With DFT (PBEsol), we obtain for a 2D sheet of SnGe3S4 an energy of mixing from GeS and SnS as such sheets of 7.846 meV/atom.